First-principles data

vacant Si site near the SiO2/Si(001) interface (structural model 3), d_int = 3.4 Å (in Si, from interface #1) | hybrid DFT (HSE06) (remark: one site in one model; a nearby site is lower; a lower state of another sort isn't counted; includes a wider rearrangement of the stack; this method missed its lab check) | thermodynamic transition level ε(0/-1) relative to the Si valence band maximum 0.91 eV